Relaxed structures from a DFT study of interstitial C near the interface of Al2O3 on 4H-SiC(0001)

They can include metastable forms and reference structures, such as a clean host or a free molecule. Learned potentials proposed many of the starting structures, and made any amorphous part.

A periodic cell (Al50C76H4O81Si75, charge -3, net moment 1 μB), relaxed in r2SCAN:
286
Lattice="11.0974 0 0 -0.4268 11.0892 0 0.2194 0.2714 24.2736" pbc="T T T"
C 4.3 4.373 0.142
C 8.171 0.74 0.151
C 10.333 3.058 0.21
C 6.477 6.617 0.238
C 0.418 8.164 0.192
C 5.578 9.555 0.205
C 2.624 10.292 0.242
C 0.017 0.079 0.302
C 5.182 1.44 0.298
C 2.233 2.272 0.292
C 7.329 3.677 0.251
C 3.431 7.378 0.277
C 8.649 8.871 0.309
C 1.282 5.203 0.403
C 9.447 5.937 0.443
Si 6.482 0.198 0.793
Si 3.471 0.911 0.841
Si 0.468 1.812 0.848
Si 8.618 2.462 0.792
Si 5.61 3.192 0.821
Si 4.741 6.113 0.759
Si 6.873 8.35 0.812
Si 0.907 9.868 0.815
Si 2.646 3.987 0.936
Si 7.719 5.396 0.893
Si 1.697 6.972 0.88
Si 3.892 9.118 0.89
Si 8.989 10.64 0.896
Si 9.903 7.659 0.985
Si 10.696 4.697 1.055
C 6.455 0.239 2.732
C 8.601 2.468 2.741
C 5.595 3.208 2.744
C 4.734 6.157 2.718
C 6.891 8.383 2.743
C 3.457 0.994 2.758
C 0.489 1.765 2.769
C 2.611 3.971 2.812
C 7.722 5.42 2.797
C 1.731 6.924 2.796
C 3.891 9.118 2.789
C 0.883 9.883 2.757
C 8.999 10.616 2.795
C 10.705 4.695 2.895
C 9.871 7.658 2.854
Si 1.752 0.509 3.378
Si 9.869 1.255 3.389
Si 6.884 1.97 3.351
Si 3.897 2.718 3.385
Si 0.908 3.466 3.44
Si 8.987 4.185 3.429
Si 6.008 4.935 3.38
Si 3.037 5.704 3.394
Si 8.149 7.154 3.406
Si 5.174 7.884 3.364
Si 2.17 8.652 3.394
Si 10.289 9.396 3.412
Si 7.296 10.109 3.387
Si 4.32 10.849 3.375
Si 0.047 6.433 3.461
C 1.75 0.514 5.292
C 9.864 1.26 5.301
C 6.874 1.985 5.275
C 3.89 2.73 5.295
C 0.905 3.47 5.33
C 8.997 4.203 5.325
C 6.011 4.949 5.292
C 3.033 5.697 5.305
C 0.044 6.43 5.346
C 8.148 7.166 5.31
C 5.167 7.898 5.285
C 2.174 8.648 5.304
C 10.288 9.395 5.313
C 7.295 10.117 5.295
C 4.311 10.862 5.287
Si 6.443 0.262 5.903
Si 3.458 1.005 5.905
Si 0.475 1.743 5.925
Si 8.571 2.48 5.921
Si 5.599 3.224 5.904
Si 2.614 3.967 5.922
Si 10.711 4.7 5.94
Si 7.718 5.443 5.922
Si 4.74 6.184 5.919
Si 1.755 6.924 5.935
Si 9.856 7.67 5.928
Si 6.867 8.397 5.92
Si 3.886 9.137 5.909
Si 0.899 9.88 5.921
Si 9.002 10.623 5.914
C 6.435 0.267 7.797
C 3.456 1.016 7.801
C 0.474 1.747 7.819
C 8.564 2.488 7.818
C 5.602 3.238 7.803
C 2.61 3.972 7.819
C 10.711 4.705 7.83
C 7.727 5.456 7.811
C 4.74 6.192 7.818
C 1.754 6.921 7.829
C 9.857 7.678 7.811
C 6.864 8.405 7.814
C 3.882 9.146 7.815
C 0.901 9.877 7.815
C 8.999 10.63 7.806
Si 8.131 0.759 8.435
Si 5.167 1.512 8.42
Si 2.186 2.248 8.443
Si 10.276 2.973 8.439
Si 4.319 4.466 8.439
Si 9.432 5.959 8.446
Si 8.57 8.905 8.442
Si 2.604 10.387 8.445
Si 10.715 11.106 8.434
Si 7.303 3.747 8.455
Si 1.324 5.196 8.457
Si 6.451 6.679 8.457
Si 3.458 7.423 8.454
Si 0.467 8.15 8.45
Si 5.587 9.635 8.455
C 8.108 0.76 10.329
C 5.166 1.533 10.293
C 10.261 2.967 10.326
C 4.317 4.467 10.337
C 9.448 5.983 10.318
C 6.456 6.682 10.345
C 0.474 8.144 10.347
C 8.564 8.918 10.322
C 10.716 11.098 10.32
C 2.189 2.262 10.358
C 7.31 3.776 10.376
C 1.32 5.187 10.367
C 3.447 7.424 10.357
C 5.576 9.635 10.362
C 2.602 10.406 10.351
Si 0.466 1.742 10.908
Si 8.54 2.479 10.904
Si 5.608 3.247 10.93
Si 10.679 4.711 10.948
Si 4.753 6.199 10.949
Si 0.899 9.866 10.949
Si 8.985 10.639 10.916
Si 6.394 0.277 10.976
Si 3.48 1.048 10.961
Si 2.614 3.986 10.956
Si 7.779 5.524 11.039
Si 1.742 6.904 10.975
Si 9.848 7.707 10.973
Si 6.863 8.405 10.997
Si 3.869 9.15 10.961
H 0.493 1.7 12.382
H 4.723 6.17 12.44
O 10.568 4.677 12.531
O 9.05 10.734 12.548
O 6.168 0.337 12.6
O 3.621 1.147 12.632
O 8.41 2.403 12.557
O 5.584 3.188 12.6
O 2.758 4.019 12.634
O 1.822 6.869 12.638
O 9.738 7.894 12.624
O 6.893 8.275 12.594
O 3.753 9.251 12.61
O 0.886 9.684 12.588
O 7.999 5.702 12.666
Al 4.251 10.83 13.493
Al 3.973 2.909 13.586
Al 8.09 7.437 13.581
Al 9.346 4.166 13.695
Al 2.007 8.52 13.689
Al 10.145 9.444 13.722
Al 9.536 1.076 13.751
Al 6.888 2.374 13.767
Al 2.545 5.467 13.946
O 10.304 2.655 14.13
O 10.468 11.151 14.393
O 7.937 1.048 14.609
O 5.107 1.959 14.641
O 7.717 3.799 14.561
O 8.673 8.903 14.619
O 2.709 10.181 14.574
O 3.911 4.423 14.737
O 2.894 7.143 14.717
O 2.002 1.745 14.829
O 0.471 8.803 14.779
O 1.24 4.623 14.944
Al 1.087 11.102 14.863
Al 0.681 2.878 15.061
O 9.742 5.274 15.076
O 5.182 10.448 15.095
O 7.556 6.827 15.223
Al 7.835 5.147 15.744
Al 6.665 11.219 15.813
Al 0.125 5.576 15.989
Al 3.848 9.67 16.057
Al 4.721 1.486 16.293
Al 8.108 8.399 16.252
Al 4.411 4.466 16.443
Al 2.872 7.256 16.489
O 10.959 2.522 16.637
O 1.018 6.955 16.594
Al 0.392 8.675 16.639
O 0.574 10.725 16.604
O 6.202 4.408 16.714
O 4.545 8.104 16.794
O 6.374 1.434 16.884
O 2.318 8.973 16.86
O 7.394 10.07 16.902
O 3.465 11.187 16.939
O 9.706 8.484 17.081
O 4.023 2.858 17.169
O 3.248 5.629 17.247
O 8.754 5.097 17.311
Al 0.215 1.03 17.509
O 0.29 4.838 17.636
Al 6.805 2.994 17.74
Al 9.949 3.69 17.739
O 7.233 7.542 17.709
Al 1.961 10.615 17.801
O 8.484 2.67 17.997
O 1.84 1.231 18.253
Al 5.537 7.909 18.294
Al 1.856 5.314 18.411
O 10.022 0.389 18.451
Al 8.291 6.332 18.464
O 0.517 8.912 18.595
Al 3.251 2.212 18.658
Al 7.213 10.404 18.711
Al 9.879 8.745 18.892
O 5.616 9.636 18.922
O 2.314 3.7 19.13
O 10.44 2.967 19.312
Al 9.154 1.606 19.423
O 6.067 3.388 19.36
O 5.466 6.51 19.402
O 9.65 7.028 19.361
O 2.46 10.188 19.391
O 4.518 1.125 19.476
O 7.387 0.894 19.556
O 8.345 9.379 19.605
O 1.771 6.537 19.722
Al 1.888 8.471 19.74
O 3.713 8.248 19.825
Al 4.147 10.191 19.819
O 7.868 5.386 19.86
Al 0.86 3.248 20.066
Al 6.108 5.019 20.175
Al 5.928 1.918 20.413
Al 4.321 6.917 20.838
O 1.3 1.835 20.924
Al 9.242 6.199 20.947
O 4.351 5.055 21.031
O 9.663 1.119 21.141
O 10.339 9.715 21.144
O 0.695 4.559 21.165
Al 8.557 9.238 21.438
Al 0.297 0.357 21.535
O 1.498 8.563 21.492
O 4.478 2.419 21.605
Al 1.364 6.308 21.558
O 4.322 10.338 21.606
O 8.16 7.447 21.651
Al 2.839 1.581 21.838
O 7.247 2.292 21.81
O 10.743 6.892 21.779
O 5.588 7.857 21.853
O 9.273 4.631 22.023
O 6.59 5.111 21.985
O 7.216 10.344 21.95
O 1.732 11.07 22.003
O 3.116 6.811 22.256
Al 8.361 0.905 22.37
Al 4.157 4.026 22.484
Al -0.077 8.552 22.463
Al 5.66 9.566 22.49
Al 2.723 9.715 22.532
Al 7.72 3.886 22.556
Al 6.799 6.799 22.56
Al 10.897 4.268 22.708
O 2.621 2.848 23.099
C 3.327 7.935 23.136
O 10.987 0.54 23.204
O 9.297 9.089 23.176
O 1.172 5.361 23.261
H 5.402 1.697 23.476
H 9.723 6.269 23.63

A periodic cell (Al50C76H4O81Si75, charge -4), relaxed in r2SCAN:
286
Lattice="11.0974 0 0 -0.4268 11.0892 0 0.2194 0.2714 24.2736" pbc="T T T"
C 8.17 0.8 0.145
C 4.273 4.382 0.116
C 3.499 7.43 0.168
C 0.444 8.201 0.171
C 5.59 9.627 0.227
C 2.626 10.349 0.218
C 0.011 0.13 0.297
C 5.189 1.484 0.336
C 2.163 2.309 0.33
C 10.321 3.093 0.289
C 7.316 3.73 0.297
C 6.479 6.671 0.268
C 8.665 8.923 0.299
C 1.279 5.243 0.387
C 9.446 5.983 0.458
Si 4.744 6.106 0.736
Si 6.492 0.261 0.816
Si 3.468 0.967 0.824
Si 8.605 2.511 0.821
Si 5.592 3.235 0.821
Si 1.717 7.013 0.823
Si 6.88 8.403 0.818
Si 0.909 9.919 0.784
Si 0.438 1.843 0.929
Si 2.636 4.017 0.933
Si 7.717 5.446 0.916
Si 3.891 9.19 0.874
Si 8.983 10.691 0.884
Si 9.915 7.705 0.969
Si 10.694 4.746 1.073
C 4.738 6.195 2.712
C 0.884 9.924 2.743
C 6.461 0.287 2.754
C 3.447 1.041 2.757
C 0.473 1.8 2.824
C 8.592 2.51 2.772
C 5.587 3.254 2.76
C 2.605 4.013 2.819
C 7.725 5.464 2.819
C 1.764 6.971 2.751
C 9.881 7.702 2.846
C 6.9 8.431 2.751
C 3.897 9.166 2.783
C 8.999 10.662 2.796
C 10.709 4.742 2.914
Si 1.75 0.546 3.387
Si 9.855 1.293 3.418
Si 6.876 2.018 3.37
Si 3.891 2.76 3.391
Si 8.988 4.227 3.446
Si 6.009 4.975 3.389
Si 3.046 5.74 3.388
Si 0.063 6.479 3.445
Si 8.157 7.196 3.411
Si 5.178 7.924 3.357
Si 2.179 8.698 3.379
Si 10.292 9.44 3.406
Si 7.299 10.154 3.397
Si 4.32 10.898 3.374
Si 0.906 3.507 3.457
C 1.749 0.543 5.302
C 9.856 1.292 5.325
C 6.868 2.022 5.294
C 3.885 2.764 5.306
C 0.904 3.504 5.346
C 8.997 4.237 5.342
C 6.01 4.983 5.304
C 3.034 5.731 5.305
C 0.055 6.469 5.338
C 8.153 7.201 5.318
C 5.169 7.93 5.285
C 2.175 8.681 5.297
C 10.287 9.43 5.312
C 7.295 10.151 5.306
C 4.31 10.898 5.29
Si 6.441 0.295 5.912
Si 3.456 1.037 5.913
Si 0.472 1.772 5.933
Si 8.565 2.514 5.939
Si 5.594 3.258 5.918
Si 2.613 4.002 5.931
Si 10.713 4.737 5.945
Si 7.717 5.475 5.935
Si 4.74 6.216 5.927
Si 1.76 6.959 5.938
Si 9.861 7.704 5.93
Si 6.867 8.429 5.927
Si 3.888 9.169 5.907
Si 0.898 9.909 5.923
Si 9.001 10.652 5.927
C 6.432 0.29 7.807
C 3.454 1.038 7.806
C 0.47 1.77 7.825
C 8.557 2.514 7.835
C 5.596 3.264 7.817
C 2.608 3.999 7.829
C 10.708 4.733 7.836
C 7.722 5.479 7.826
C 4.737 6.215 7.829
C 1.753 6.946 7.834
C 9.856 7.7 7.816
C 6.861 8.429 7.824
C 3.882 9.168 7.816
C 0.898 9.898 7.817
C 8.997 10.65 7.818
Si 8.129 0.78 8.447
Si 5.164 1.535 8.431
Si 2.182 2.271 8.444
Si 10.273 2.997 8.444
Si 2.602 10.403 8.445
Si 10.714 11.126 8.443
Si 7.292 3.77 8.479
Si 4.316 4.488 8.459
Si 1.321 5.221 8.469
Si 9.428 5.982 8.457
Si 6.446 6.703 8.471
Si 3.457 7.447 8.464
Si 0.465 8.172 8.459
Si 8.568 8.925 8.454
Si 5.585 9.658 8.469
C 8.107 0.771 10.339
C 5.159 1.543 10.299
C 10.257 2.982 10.325
C 9.438 5.997 10.329
C 8.562 8.931 10.333
C 2.598 10.409 10.341
C 10.715 11.11 10.33
C 2.183 2.274 10.35
C 7.294 3.787 10.404
C 4.31 4.48 10.361
C 1.312 5.202 10.379
C 6.449 6.699 10.359
C 3.446 7.443 10.366
C 0.47 8.156 10.355
C 5.576 9.653 10.381
Si 3.468 1.045 10.94
Si 0.463 1.758 10.906
Si 8.539 2.491 10.91
Si 8.985 10.648 10.933
Si 6.391 0.296 10.99
Si 5.587 3.247 10.987
Si 2.604 3.993 10.969
Si 10.668 4.722 10.96
Si 4.746 6.213 10.965
Si 1.743 6.918 10.986
Si 9.845 7.718 10.986
Si 6.862 8.418 11.019
Si 3.868 9.169 10.984
Si 0.902 9.876 10.96
Si 7.767 5.537 11.057
H 0.492 1.724 12.38
O 10.528 4.662 12.539
H 4.713 6.188 12.457
O 6.181 0.385 12.62
O 3.57 1.103 12.595
O 8.422 2.397 12.559
O 5.54 3.13 12.646
O 2.714 3.997 12.641
O 1.842 6.878 12.645
O 9.739 7.892 12.633
O 6.903 8.284 12.615
O 3.759 9.274 12.628
O 0.911 9.69 12.596
O 9.054 10.725 12.565
O 7.976 5.715 12.681
Al 8.079 7.423 13.621
Al 4.263 10.886 13.568
Al 6.874 2.306 13.725
Al 3.761 2.749 13.673
Al 9.311 4.131 13.708
Al 2.046 8.519 13.699
Al 9.551 1.049 13.774
Al 10.163 9.406 13.754
Al 2.575 5.446 13.951
O 10.303 2.636 14.145
O 10.523 11.141 14.38
O 7.687 3.754 14.543
O 7.938 0.997 14.598
O 4.955 1.726 14.617
O 2.729 10.204 14.593
O 2.089 1.829 14.671
O 2.939 7.114 14.726
O 8.691 8.858 14.66
O 3.875 4.332 14.75
O 0.484 8.72 14.758
Al 1.156 11.146 14.821
O 1.224 4.643 14.902
Al 0.71 2.9 15.015
O 9.709 5.237 15.083
O 5.223 10.318 15.104
O 7.535 6.794 15.262
Al 7.758 5.087 15.779
Al 6.678 11.148 15.809
Al 0.101 5.58 15.946
Al 3.912 9.594 16.125
Al 4.697 1.414 16.337
Al 8.084 8.342 16.318
Al 4.414 4.4 16.445
Al 2.907 7.201 16.508
O 0.689 10.731 16.538
O 11.129 2.461 16.604
O 1.034 6.912 16.61
Al 0.425 8.645 16.605
O 6.195 4.302 16.663
O 6.359 1.364 16.825
O 2.337 8.914 16.823
O 4.544 8.025 16.918
O 7.392 9.994 16.902
O 3.522 11.095 17.029
O 3.968 2.805 17.15
O 9.744 8.486 17.093
O 3.239 5.557 17.243
O 8.698 5.047 17.34
Al 0.328 0.979 17.484
Al 9.951 3.625 17.644
O 0.234 4.796 17.555
O 8.62 2.468 17.655
Al 6.933 2.848 17.694
O 7.179 7.51 17.825
Al 1.971 10.482 17.874
O 1.901 1.129 18.311
Al 1.772 5.298 18.342
O 10.253 0.235 18.483
Al 8.359 6.357 18.486
Al 5.324 7.831 18.592
O 0.628 9.028 18.579
Al 3.192 2.249 18.658
Al 7.187 10.265 18.704
Al 9.953 8.846 18.905
O 5.554 9.636 19.024
O 2.206 3.682 19.107
O 10.383 2.89 19.229
O 7.565 0.777 19.348
Al 9.203 1.44 19.29
O 6.401 3.344 19.274
O 9.719 7.101 19.352
O 2.664 10.093 19.425
O 4.527 1.352 19.527
O 1.55 6.512 19.603
O 8.384 9.368 19.63
O 3.714 7.919 19.735
Al 1.982 8.373 19.732
O 5.525 6.447 19.762
Al 4.267 10.618 19.812
O 8.054 5.384 19.901
Al 0.772 3.151 20.042
Al 6.334 4.962 20.209
Al 5.553 2.435 20.674
O 1.22 1.746 20.908
O 4.951 4.082 20.954
Al 9.321 6.228 20.954
O 9.643 1.077 21.11
O 10.424 9.651 21.125
O 0.588 4.415 21.175
Al 4.262 7.038 21.185
Al 1.381 6.052 21.417
Al 8.607 9.287 21.442
Al 0.22 0.309 21.531
O 1.694 8.417 21.544
O 3.138 5.625 21.64
O 4.352 10.401 21.587
O 10.834 6.859 21.736
O 8.279 7.512 21.68
O 4.186 2.136 21.949
O 7.154 2.394 21.852
O 5.722 8.052 21.924
O 6.696 5.31 22.035
O 7.265 10.426 21.952
O 1.621 10.942 22.028
Al 2.566 1.523 22.061
O 9.284 4.648 22.119
Al 8.305 1.012 22.311
Al 3.899 4.106 22.385
Al 0.037 8.486 22.425
Al 2.818 9.732 22.478
Al 5.724 9.736 22.502
Al 7.691 3.988 22.611
Al 6.907 6.938 22.59
Al 10.893 4.194 22.765
C 3.676 7.952 23.022
O 2.238 2.93 23.148
O 11.043 0.724 23.206
O 9.359 9.192 23.177
O 1.081 5.406 23.276
H 5.387 1.75 23.517
H 9.726 6.274 23.643

A periodic cell (Al50C76H4O81Si75, charge -4), relaxed in r2SCAN:
286
Lattice="11.0974 0 0 -0.4268 11.0892 0 0.2194 0.2714 24.2736" pbc="T T T"
C 8.182 0.746 0.148
C 4.314 4.39 0.141
C 10.358 3.076 0.221
C 6.488 6.635 0.201
C 0.438 8.184 0.167
C 5.59 9.569 0.217
C 2.641 10.333 0.243
C 0.032 0.094 0.305
C 5.197 1.458 0.31
C 2.246 2.291 0.314
C 7.348 3.686 0.254
C 3.451 7.427 0.27
C 8.667 8.885 0.301
C 1.309 5.229 0.419
C 9.466 5.951 0.44
Si 4.751 6.154 0.746
Si 6.491 0.197 0.787
Si 8.637 2.47 0.787
Si 5.625 3.21 0.82
Si 6.88 8.371 0.791
Si 0.93 9.886 0.803
Si 3.487 0.932 0.856
Si 0.483 1.826 0.859
Si 2.666 4.009 0.946
Si 7.73 5.415 0.875
Si 1.73 7.009 0.862
Si 3.905 9.142 0.895
Si 9.002 10.652 0.891
Si 9.927 7.676 0.97
Si 10.718 4.717 1.057
C 6.466 0.252 2.739
C 8.613 2.478 2.743
C 5.608 3.222 2.749
C 4.746 6.167 2.722
C 6.904 8.392 2.739
C 3.47 1.011 2.774
C 0.501 1.777 2.78
C 2.625 3.984 2.824
C 7.731 5.434 2.79
C 1.743 6.938 2.798
C 9.885 7.671 2.848
C 3.898 9.135 2.802
C 0.895 9.894 2.757
C 9.01 10.628 2.797
C 10.718 4.71 2.899
Si 1.764 0.519 3.381
Si 9.879 1.265 3.391
Si 6.895 1.981 3.35
Si 3.91 2.733 3.392
Si 0.92 3.479 3.443
Si 8.997 4.198 3.422
Si 6.018 4.949 3.378
Si 3.048 5.72 3.394
Si 8.161 7.167 3.398
Si 5.183 7.896 3.357
Si 2.181 8.663 3.393
Si 10.301 9.407 3.408
Si 7.305 10.118 3.381
Si 4.332 10.862 3.381
Si 0.062 6.448 3.458
C 1.757 0.524 5.299
C 9.871 1.27 5.307
C 6.882 1.996 5.28
C 3.899 2.742 5.305
C 0.912 3.481 5.336
C 9.004 4.213 5.325
C 6.022 4.959 5.295
C 3.041 5.708 5.31
C 0.05 6.441 5.349
C 8.156 7.176 5.309
C 5.175 7.909 5.287
C 2.179 8.659 5.31
C 10.295 9.405 5.314
C 7.303 10.127 5.296
C 4.319 10.874 5.295
Si 6.451 0.272 5.904
Si 3.466 1.016 5.908
Si 0.482 1.753 5.927
Si 8.578 2.491 5.922
Si 5.609 3.235 5.907
Si 2.622 3.98 5.925
Si 10.717 4.712 5.94
Si 7.726 5.453 5.922
Si 4.748 6.194 5.919
Si 1.761 6.935 5.936
Si 9.862 7.679 5.927
Si 6.874 8.406 5.918
Si 3.893 9.147 5.909
Si 0.905 9.89 5.923
Si 9.009 10.632 5.914
C 6.441 0.276 7.801
C 3.461 1.024 7.806
C 0.478 1.756 7.824
C 8.569 2.498 7.822
C 5.607 3.248 7.809
C 2.614 3.981 7.824
C 10.714 4.714 7.834
C 7.733 5.465 7.816
C 4.745 6.2 7.822
C 1.757 6.93 7.833
C 9.86 7.687 7.814
C 6.87 8.413 7.817
C 3.887 9.154 7.818
C 0.905 9.886 7.82
C 9.004 10.638 7.811
Si 8.136 0.768 8.438
Si 5.172 1.521 8.422
Si 2.189 2.256 8.445
Si 10.28 2.982 8.442
Si 4.324 4.475 8.442
Si 8.574 8.913 8.445
Si 2.608 10.394 8.447
Si 10.719 11.114 8.438
Si 7.307 3.756 8.46
Si 1.327 5.204 8.46
Si 9.436 5.968 8.45
Si 6.455 6.689 8.459
Si 3.462 7.431 8.456
Si 0.47 8.159 8.453
Si 5.593 9.643 8.456
C 8.111 0.767 10.333
C 5.168 1.54 10.296
C 10.262 2.974 10.33
C 4.318 4.475 10.343
C 9.448 5.991 10.325
C 6.457 6.689 10.349
C 0.473 8.15 10.35
C 8.565 8.925 10.327
C 10.718 11.104 10.328
C 2.19 2.268 10.36
C 7.311 3.783 10.384
C 1.318 5.193 10.372
C 3.449 7.432 10.36
C 5.58 9.643 10.364
C 2.604 10.411 10.353
Si 0.467 1.75 10.912
Si 8.542 2.486 10.911
Si 5.606 3.252 10.939
Si 8.985 10.645 10.923
Si 6.396 0.285 10.979
Si 3.481 1.052 10.961
Si 2.614 3.993 10.958
Si 10.677 4.717 10.957
Si 7.778 5.531 11.046
Si 4.754 6.206 10.953
Si 1.742 6.911 10.975
Si 9.847 7.714 10.982
Si 6.865 8.411 11.004
Si 3.874 9.158 10.965
Si 0.902 9.87 10.954
H 0.494 1.712 12.387
H 4.724 6.179 12.444
O 10.555 4.673 12.54
O 6.169 0.348 12.604
O 3.616 1.147 12.63
O 8.41 2.406 12.564
O 5.575 3.187 12.608
O 2.75 4.019 12.637
O 1.81 6.872 12.635
O 9.73 7.9 12.632
O 6.893 8.281 12.601
O 3.769 9.258 12.609
O 0.891 9.681 12.59
O 9.039 10.735 12.556
O 7.992 5.707 12.673
Al 4.25 10.832 13.498
Al 3.952 2.897 13.597
Al 8.077 7.438 13.605
Al 9.334 4.163 13.709
Al 1.983 8.509 13.7
Al 10.131 9.438 13.74
Al 9.532 1.075 13.761
Al 6.877 2.369 13.773
Al 2.533 5.456 13.956
O 10.295 2.653 14.151
O 10.476 11.151 14.385
O 7.93 1.046 14.613
O 5.09 1.941 14.641
O 7.705 3.797 14.566
O 8.663 8.897 14.644
O 2.699 10.179 14.565
O 3.899 4.411 14.741
O 2.869 7.126 14.714
O 2.011 1.762 14.814
O 0.448 8.775 14.775
O 1.223 4.62 14.949
Al 1.096 11.118 14.864
Al 0.676 2.877 15.079
O 9.725 5.266 15.091
O 5.176 10.445 15.098
O 7.543 6.82 15.237
Al 7.812 5.142 15.767
Al 6.659 11.215 15.821
Al 0.106 5.572 15.997
Al 3.844 9.654 16.059
Al 4.702 1.465 16.296
Al 8.092 8.403 16.299
Al 4.4 4.451 16.451
Al 2.868 7.242 16.488
O 1.003 6.945 16.605
Al 0.375 8.665 16.635
O 0.581 10.729 16.587
O 10.982 2.504 16.661
O 6.19 4.371 16.704
O 4.535 8.083 16.752
O 2.304 8.955 16.826
O 6.356 1.422 16.883
O 7.404 10.088 16.91
O 3.443 11.167 16.944
O 9.707 8.509 17.114
O 3.993 2.841 17.159
O 3.223 5.605 17.236
O 8.717 5.099 17.34
Al 0.232 1.01 17.526
O 0.261 4.826 17.633
Al 6.819 2.968 17.732
O 7.195 7.575 17.734
Al 9.931 3.685 17.763
Al 1.935 10.537 17.828
O 8.498 2.619 17.968
O 1.844 1.161 18.307
Al 1.829 5.297 18.405
Al 5.386 7.875 18.362
O 10.063 0.358 18.487
Al 8.267 6.372 18.494
Al 3.22 2.206 18.646
O 0.566 8.97 18.579
Al 7.186 10.357 18.722
O 5.569 9.655 18.893
Al 9.914 8.8 18.951
O 2.275 3.673 19.107
O 10.417 2.96 19.341
O 5.545 6.355 19.314
O 4.539 1.166 19.437
Al 9.154 1.565 19.433
O 6.125 3.35 19.361
O 9.666 7.06 19.366
O 2.581 10.094 19.368
O 3.763 7.97 19.541
O 7.379 0.866 19.556
O 8.328 9.37 19.621
O 1.704 6.504 19.701
Al 1.977 8.392 19.683
Al 4.217 10.423 19.768
O 7.951 5.359 19.884
Al 0.845 3.242 20.093
Al 6.189 4.961 20.174
Al 5.95 1.921 20.443
Al 4.378 6.807 20.76
O 1.282 1.825 20.946
Al 9.312 6.182 20.947
O 4.39 4.964 21.003
O 10.337 9.674 21.102
O 9.63 1.06 21.152
O 0.747 4.554 21.187
O 1.535 8.518 21.432
Al 0.268 0.335 21.533
Al 8.51 9.213 21.457
O 4.307 10.334 21.53
O 4.466 2.362 21.615
Al 1.452 6.358 21.578
O 5.728 7.764 21.593
O 8.253 7.408 21.698
O 7.245 2.27 21.817
O 10.797 6.864 21.799
Al 2.811 1.549 21.88
O 9.32 4.607 22.037
O 6.629 5.063 21.981
O 7.148 10.271 21.977
O 1.702 11.029 21.972
O 3.233 6.862 22.171
Al 8.296 0.821 22.366
Al -0.06 8.541 22.431
Al 4.166 3.997 22.483
Al 6.835 6.766 22.511
Al 5.441 9.33 22.511
Al 2.709 9.687 22.503
Al 7.768 3.858 22.562
Al 10.95 4.295 22.72
O 2.627 2.839 23.116
C 3.589 8.081 23.1
O 11.018 0.565 23.208
O 9.323 9.133 23.169
O 1.243 5.375 23.269
H 5.406 1.703 23.489
H 9.744 6.28 23.626
